* cubic lanthanum aluminium oxide in Pm-3m, ε<sub>biax</sub> = -1% in the (001) plane: r2SCAN computed energy gap 3.77 eV [measured: unstrained LaAlO3 (perovskite): band gap = 5.6 eV (d-state bandgap)]